Computed values

| Formula | Space group | Method | Remark | Volume [Å³ per atom] |
|---|---|---|---|---|
| RbLiZnTe2 | I-4m2, tetragonal | PBEsol | doubtful: it relaxed to a cell whose proportions differ from the given one's by over 8% | 28.7 |
| BaAuAl2Ge | I4mm | PET-MAD-S 1.6 (machine-learned potential) | - | 22.4 |
| W6Mo | Fmmm | PET-MAD-S 1.6 (machine-learned potential) | - | 15.9 |
| Ni3AuInBi | P3m1 | PBEsol | - | 15.3 |
| Sr2TeH2 | C2/m, monoclinic | PBEsol | doubtful: it relaxed to a cell whose proportions differ from the given one's by over 8% | 21.6 |
| WMnRh6 | P4/mmm | r2SCAN | - | 14.0 |
| ScIrCoIn | F-43m | r²SCAN+rVV10 | - | 15.6 |
| ordered Sc2Si1.5Ge0.5O7 | P1, triclinic | SevenNet-0 (machine-learned potential) | - | 12.0 |
| ZnHg2Se2Te | P1, triclinic | MACE-MPA-0 (machine-learned potential) | - | 30.3 |
| La2Pt2Pd4B | I4/mmm, tetragonal | r2SCAN | - | 17.6 |
| Ca2Pt2In | C2/c | PBEsol | - | 22.1 |
| CsVAs2S7 | C2, monoclinic | PET-OMat-S (machine-learned potential) | - | 29.4 |